Within hybrid DFT (HSE06), C on O's site next to Y on Hf's site in monoclinic HfO2 (space group P21/c) (charge +2, spin 1/2, on the O site with 3 Hf at a mean 2.08 Å, about C1 symmetry, nucleus: O with 4 Hf at 2.12 to 2.28 Å, 2.56 Å from the atom with the most spin) is found to have an isotropic hyperfine parameter a for ¹⁷O of -9.21 MHz, a ¹⁷O anisotropic hfi parameter (A∥ − a)/2 of -2.69 MHz, a quadrupolar coupling constant χ of oxygen-17 of -1.15 MHz, a quadrupolar asymmetry parameter η_Q of 0.60, a N↑ − N↓ in the atom's Voronoi cell of 0.021 electrons and a s-orbital spin population in the atom's PAW sphere of 0.001 electrons.
Within PBEsol on HSE06 geometries, an Ag substitutional on Al (AgAl) in α-Al2O3 (space group R-3c) (charge -1, spin 1/2, about C1 symmetry, nucleus: O with 3 Al at 1.80 to 1.92 Å and 1 Ag at 2.27 Å, 2.27 Å from the atom with the most spin) is found to have an isotropic hyperfine parameter a for ¹⁷O of -13.5 MHz, a ¹⁷O anisotropic hfi parameter (A∥ − a)/2 of -9.88 MHz, a quadrupolar coupling constant χ of oxygen-17 of 2.00 MHz and a N↑ − N↓ in the atom's Voronoi cell of 0.057 electrons.
Within r²SCAN on HSE06 geometries, a Cl–C defect pair (ClO–CO) in monoclinic ZrO2 (space group P21/c) (charge 0, spin 1/2, on the O site with 4 Zr at a mean 2.21 Å and the O site with 3 Zr at a mean 2.09 Å, about C1 symmetry, nucleus: O with 3 Zr at 2.04 to 2.18 Å, 4.27 Å from the atom with the most spin) (remark: this charge is never the stable one; in a test radical the isotropic part was over 25% off the all-electron value) is found to have an isotropic hyperfine parameter a for ¹⁷O of -5.49 MHz and a ¹⁷O anisotropic hfi parameter (A∥ − a)/2 of -2.62 MHz.